## Mn at the coincidence interface of Mo(110) with Ti-terminated TiN(111), substituting on the most open Mo site, one solute atom per 0.98 nm², matched at 14:13 surface cells, rotated by 0.8°, TiN strained by 0.2% and -2.7%
r²SCAN results
remark: not checked against measurements; an idealized interface, with no sites tried inside the TiN
segregation energy ΔE_seg from a bulk Mo substitutional site (negative if bound): -0.01 eV

## F segregated at the Σ5 (210)[001] symmetric tilt grain boundary in bcc Mo, solute coverage of one atom per 0.89 nm²
r²SCAN results
remark: this method missed its lab check
minimum segregation energy over all sites, relative to a substitutional site in bulk Mo (negative if bound): -2.69 eV